Simulation summary

At the rev-vdW-DF2 level, interstitial Cl beneath the TiN(100) surface (1.4 chlorine atoms per nm², in the most stable of the sites lying 2.15 to 4.3 Å under the surface) shows a Cl z-coordinate relative to the top atoms of the clean slab (positive towards vacuum) of -2.99 Å, a Cl–Ti NN distance of 2.19 Å, a Cl–N NN distance of 2.27 Å and a Bader effective charge of Cl of -0.59 e.